First-principles data

Compound  System  Theory  Remark  E_rem, lowest value among the sites found, any ligands sourced from the surface [eV]
bare m-HfO2(001) + 8.5 HBr(ads)/nm² in a rearranged geometry  removal of one surface atom as HfBr4(g), in-plane supercell area: 1.05 nm2  RPBE//r²SCAN+rVV10  not checked against measurements; a rebuilt layer, which a real surface needn't reach; an upper bound  0.14
amorphous InGaZnO4 with 3.4 HCl nm⁻² adsorbed on the clean surface  removal of one surface atom as ZnCl2(g), in-plane supercell area: 1.16 nm2  HSE06//r²SCAN+rVV10  not checked against measurements; a rebuilt layer, which a real surface needn't reach; an upper bound; one patch of a glass that a learned potential made  3.31
bare Ta(110)  removal of one surface atom as Ta(g), 0.92 nm² cell  r²SCAN+rVV10  not checked against measurements; an upper bound  9.87
amorphous Si2N2O (1.7 NH2, 3.4 OH, 3.4 NH per nm²) with 6.8 HF per nm² adsorbed  removal of one surface atom as H2O(g), in-plane supercell area: 1.18 nm2  HSE06//r²SCAN+rVV10  not checked against measurements; a rebuilt layer, which a real surface needn't reach; an upper bound; one patch of a glass that a learned potential made; the starting surface has a lower form  0.80